First-principles data

amorphous-phase Zr2Al2O7, one Kr atom, at one cell's lowest site, centred 1.76 Å from the nearest atom of the undisturbed glass, closest contact Kr to O 2.67 Å, at rest by r²SCAN+rVV10 (remark: a learned potential made the glass; bonds of the glass change) => Bader effective charge of krypton 0.00 e, maximum host-atom displacement 1.05 Å, strain energy E_strain of the host glass 2.00 eV